Within HISS, a Ga vacancy near the interface of Al2O3 on GaN(0001) (6.1 Å into the GaN from interface 1, the Ga face, (0001), of GaN against Al2O3, at a site bonded to 4 N) (remark: one site in one model; a metastable level in HSE06; the defect moves or rebonds away from this site; not converged with the cell's size; the same calculation in HSE06 missed its lab check) is found to have a transition level above valence band of GaN (+3/0) of 1.28 eV.